crystal  space group  system  functional  remark  result
Na2KP  Fm-3m, cubic  (110) face, 5.1 Å film  SCAN+rVV10  -  ionization energy 2.35 eV
Au6SrBa2  P-31m, trigonal  neutral antisite Sr on the Ba sublattice (SrBa), 27-atom cell  PBEsol  doubtful: the average over energy may be far from the value at the Fermi level itself, and can even change the other way  density of states within about 0.4 eV of the Fermi energy 0.347 states/eV per atom
Y2AuCuSi2  P-6m2  (11-20) surface, 8.3 Å film  PBEsol  -  surface formation energy 1.62 J/m^2
monoclinic tungsten diphosphide  -  (010) face, 4.7 Å film  optB88-vdW  -  density of states within about 0.2 eV of the Fermi energy 0.589 states/eV per atom
AuZr4As  P4/mcc, tetragonal  -  HSE06  -  calculated E_gap 0.00 eV
GaAl4As3Sb2  I-4m2  -  PBEsol  -  lowest zone-center optical phonon frequency (negative if imaginary) 52.35 cm⁻¹
SrLi4As2  R-3m, rhombohedral  (11-20) face, 10.9 Å film  PBEsol  -  surface formation energy 0.86 J/m^2
Mo2V  -  (010) surface slab, about 11 Å thick ({110} on the underlying cubic axes), with Cr for the outermost V  r2SCAN  -  density of states within about 0.2 eV of the Fermi energy 0.767 states/eV per atom
Al2Ag2La  P4/nmm, tetragonal  (100) face, 8.8 Å film  HSEsol  -  calculated E_gap 0.00 eV
Mo3ReSe8  Imm2  P substituting for Se (site 4 of 4), 1 in 16  r2SCAN+D3(BJ)  -  energy of substitution -0.13 eV
imiterite (HgAg2S2)  -  (100) face, 11.6 Å film  r2SCAN+D3(BJ)-ATM  -  calculated E_gap 1.05 eV
Ni3CoZr4  Pmm2, orthorhombic  Hf-for-Zr substitution (HfZr) (next to 4 Co and 3 Ni), 1 in 16  MACE-MPA-0 (machine-learned potential)  -  energy of substitution -0.16 eV
Al5In2As5Sb2  Cm, monoclinic  neutral antisite In on the Al sublattice (InAl) (site 2 of 5), 42-atom cell  PBEsol  -  calculated electronic gap between occupied and empty levels 0.196 eV
Sn4CoSc  Fmmm, orthorhombic  Rh-for-Co substitution (RhCo), 1 in 4  r2SCAN+rVV10  -  energy of substitution -1.42 eV
CrHfP  P-62m, hexagonal  -  r2SCAN+rVV10  -  V/N 14.0 Å^3/atom
AlMoV6  Pm-3, cubic  neutral Al vacancy defect (Va_Al), 32-atom cell  HSE06  -  density of states within about 0.4 eV of the Fermi energy 0.835 states/eV per atom
L12 Ir3Ta  -  Fe-for-Ir substitution (FeIr), 1 in 24  MS-PBEl  -  density of states within about 0.4 eV of the Fermi energy 0.417 states/eV per atom
Co2ZrY  P4/mmm, tetragonal  (110) face, 6.8 Å film  HSE12s  doubtful  E_vac − EF 3.62 eV
ZnAg2Sc  Cmcm, orthorhombic  (001) face, 6.9 Å film  PBEsol  -  density of states within about 0.2 eV of the Fermi energy 1.083 states/eV per atom
aluminum arsenate  Cmmm, orthorhombic  (100) face, 15.0 Å film  vdW-DF-cx  -  E_vac − EF 7.72 eV
Sn2MnTiSr6O14  Amm2, orthorhombic  -  PBEsol+DMFT  -  largest persistent d-electron local moment in the paramagnet 2.970 Bohr magnetons; largest instantaneous d-shell magnetic moment 3.174 Bohr magnetons
Zr6AlTe2  P31m  neutral Zr-on-Te antisite, 27-atom cell  PBEsol  -  density of states within about 0.4 eV of the Fermi energy 0.783 states/eV per atom
Rh2FeTi3  P4/mmm, tetragonal  (110) face, 8.2 Å film  rMS-RPBEl  -  density of states within about 0.2 eV of the Fermi energy 0.791 states/eV per atom
TiIrGa5  P4/mmm  Si substituting for Ga (11-fold site), 5% Si  r2SCAN  -  cell length a 4.214 angstrom; c 6.376 angstrom; mean dopant–neighbour distance over the 11 closest atoms 2.775 angstrom; volume change per atom 0.192 %
palladium phosphide sulfide  Pbcn, orthorhombic  2D sheet, 1 layer  HISS  -  EA 4.05 eV
ZnNbSc2  P4/mmm, tetragonal  (110) face, 4.3 Å film  N12  -  density of states within about 0.2 eV of the Fermi energy 1.052 states/eV per atom
MgBa3Ge2  Ibam, orthorhombic  -  MACE-MPA-0 (machine-learned potential)  -  arithmetic mean of the Voigt and Reuss shear moduli 8.79 GPa; Hill Young's modulus EH 22.98 GPa; Hill-averaged Poisson ratio 0.308; longitudinal wave speed cL in a polycrystal 2.676 km s⁻¹; transverse elastic wave velocity in the polycrystal 1.410 km s⁻¹; θD^el 141.6 K
IrYO5  C2/c, monoclinic  F-for-O substitution (FO) (site 1 of 3), 1 in 20  LDA  doubtful: it includes the strain energy of another functional's geometry  energy of substitution -1.29 eV
La8Ge3AsTe4  R-3m, rhombohedral  neutral Te vacancy defect (VTe) (site 2 of 2), 32-atom cell  r2SCAN  -  density of states within about 0.4 eV of the Fermi energy 0.373 states/eV per atom
hexagonal lithium peroxide  -  Ni-for-Li substitution (NiLi) (site 2 of 2), 1 in 16  r2SCAN  doubtful  net spin magnetization integrated over the cell 3 Bohr magnetons; largest single-site spin moment (m_max) 1.864 Bohr magnetons
Nb3HfO6  R-3, rhombohedral  Ta-for-Hf substitution (TaHf), 1 in 4  SOGGA  doubtful: the moment doesn't fit the electron count, so bands are partly filled on this k-mesh  net spin magnetization integrated over the cell 0.836 Bohr magnetons; largest single-site spin moment (m_max) 0.091 Bohr magnetons
TaNbMoMn  F-43m  -  r2SCAN  -  cell length a 6.279 angstrom; theoretical density 11.40 g cm⁻³; ⟨dNN⟩ 2.719 angstrom; minimum distance between any two atoms 2.719 angstrom